First-principles data

* hexagonal Ru (ruthenium) (P6₃/mmc), Cl–vacancy complex, Cl coordinated by 9 Ru, vacancy formation energy included, Cl from HCl releasing H₂: PBEsol on rescaled r²SCAN geometries (remark: not checked against measurements) solution energy (without zero-point energy) 4.36 eV, solution energy (with zero-point energy from r2SCAN) 4.35 eV